1. bare TiN(100), B atom (bonded to 3 C, and to N of the surface) of intact adsorbed BMe3, coverage 0.86 per nm²: r2SCAN ΔSCF on r2SCAN+rVV10 geometries (remark: its lab check passed, but had no case like this; the hole is probably overscreened in this small cell) B 1s BE (vs. EF, one-point calibration to experiment) 190.12 eV